Computed values

When single-layer SnS with the SnS structure (at -2% strain along the armchair axis with the other axis held, in a form with no polar shift, on the polar form's lattice) is calculated with DFT-r2SCAN (remark: not checked against measurements), the total energy minus that of the polar form is 166.47 meV per 4-atom cell.
When a single GeS sheet adopting the SnS crystal structure (at +2% strain along the zigzag axis with the other axis held, in a form with the polar displacement turned along the zigzag axis, on the polar form's lattice) is calculated with DFT-PBEsol (remark: not checked against measurements), the total energy minus that of the polar form is 78.49 meV per 4-atom cell.
We ran DFT-r2SCAN on an SnS-type monolayer of SnTe (in a form with the polar displacement along the diagonal, on its own relaxed lattice) (remark: not checked against measurements) and found that its total energy minus that of the polar form is 7.56 meV per 4-atom cell.
When an SnS-type monolayer of SnSe (at +2% strain along the zigzag axis with the other axis held, in a form with the polar displacement turned along the zigzag axis, on the polar form's lattice) is calculated with r2SCAN+rVV10 (remark: not checked against measurements), the total energy minus that of the polar form is 61.11 meV per 4-atom cell.
We ran DFT-PBEsol on a single GeSe sheet adopting the SnS crystal structure (at +1% biaxial strain, in a form with the polar displacement turned along the zigzag axis, on the polar form's lattice) (remark: not checked against measurements) and found that its total energy minus that of the polar form is 29.98 meV per 4-atom cell.